First-principles data

Interstitial O in Fe2GeSi (P4/mmm) was studied in r²SCAN, where its binding energy of one added O atom equals -0.33 eV, its volume that one added O atom takes up equals 16.5 Å³ and its change of the cell's net moment with one O atom added equals 4.79 μB.